Computed values

tetragonal ordered In0.5Ga0.5N in No. 122, magnesium-for-gallium substitution (Mg_Ga) by the study of a defect (r2SCAN, against HSE06's band edges) → mid-gap defect formation energy in the most favourable chemical-potential limit 1.25 eV